W3MoO12 (P4/mmm), -2.4% biaxial strain in the (110) plane by DFT (r2SCAN) => cell volume per atom 13.4 Å^3/atom